Calculated properties

1. Y4LaTe6 (Cmcm): r2SCAN+rVV10 calculated band gap 0.0 eV
2. tetragonal scheelite BVO: an optimally tuned hybrid with spin-orbit coupling calculated band gap 3.2 eV
3. PrAs (Fm-3m): hybrid DFT (HSE06) (remark: 4f levels left out) calculated band gap 0.0 eV
4. ordered MgTe0.5S0.5 (I-42d): G0W0 with spin-orbit coupling calculated band gap 4.2 eV
5. V4Hf3N8 (P63/mmc): hybrid DFT (HSE06) calculated band gap 0.3 eV
6. Y2Zr2O7 (Fd-3m): r2SCAN0 calculated band gap 5.6 eV
7. magnesium iron hexahydride (Fm-3m): hybrid DFT (HSE06) calculated band gap 4.2 eV
8. GeSiBr (P63/mmc), start: r²SCAN: GW (G0W0@r2SCAN) calculated band gap 1.8 eV